- wurtzite GaN (space group P63mc), interstitial N next to interstitial N, charge +2: DFT (r2SCAN) (remark: such values missed their lab check, which had only other elements) Ga 2p initial-state CLS (binding-energy scale, perfect-crystal reference) of one atom at a distance of 2.1 Å from the defect centre 1.49 eV, Ga 2p initial-state CLS (binding-energy scale, perfect-crystal reference) of one atom at a distance of 2.4 Å from the defect centre 1.26 eV, Ga 2p ΔBE (initial state, defective minus perfect crystal, 2-atom average at 2.8 Å from the defect center) 1.04 eV, Ga 2p ΔBE (initial state, defective minus perfect crystal, 2-atom average at 3.2 Å from the defect center) 0.96 eV, Ga 2p initial-state CLS (binding-energy scale, perfect-crystal reference) of one atom at a distance of 3.5 Å from the defect centre 1.04 eV